## GeSnN2 in R-3m
r²SCAN+rVV10 results
cell volume per atom: 13 A^3/atom

## TaSbS$_{5}$ in Cmcm
SevenNet-0 (machine-learned potential) results
cell volume per atom: 35 A^3/atom